| Compound | Symmetry | System | Functional | Remark | Eb of interstitial Ar to the vacancy (no ZPE, Eb > 0 for attraction) [eV] | ZPE-corrected binding energy of interstitial argon to the vacancy (positive for attraction) [eV] |
|---|---|---|---|---|---|---|
| TaC | Fm-3m | one Ar atom captured by the Ta monovacancy, Ar with 6 C and 12 Ta neighbors | DFT-r2SCAN | not checked against measurements; the small cell strains the interstitial, raising its energy | 6.01 | 6.00 |